DFT results

Q: What does DFT-HSE06 give for Cu1 Hf1 In1 Pd1 [F$\bar{4}$3m, #216] ((110)-plane biaxial strain: +1.5%)?
A: The average DOS within approximately ±0.2 eV of the Fermi level is 0.294 states/eV per atom, the mean Fermi speed is 6.113 10⁵ m/s, the strain energy is 5.554 meV/atom and the average in-plane stress (σ$_{xx}$ + σ$_{yy}$)/2 (tensile > 0) is 3.389 GPa.

Q: What does DFT-r2SCAN give for Ca2 Cd1 Sr1 [P4mm, #99]?
A: The average DOS within approximately ±0.2 eV of the Fermi level is 0.944 states/eV per atom, the direction-averaged ω$_{p}$ is 3.971 eV, the intraband plasma energy for polarisation parallel to the basal plane is 3.917 eV, the c-axis Drude plasma frequency is 4.077 eV, the (ρλ)_avg over directions is 18.05 10⁻¹⁶ Ω m² and the in-plane ρλ product is 18.69 10⁻¹⁶ Ω m².

Q: What does r2SCAN+D3(BJ) give for CdI2-type HfSe$_{2}$ (uniaxial [11$\bar{2}$0] strain of -0.5%)?
A: The strain energy is 0.260 meV/atom and the stress along the uniaxial loading direction (positive for tension) is -0.613 GPa.

Q: What does DFT-PBEsol give for Ba1 S1 Se2 [P$\bar{4}$2$_{1}$m, #113]?
A: The K$_{0}$ is 36 GPa.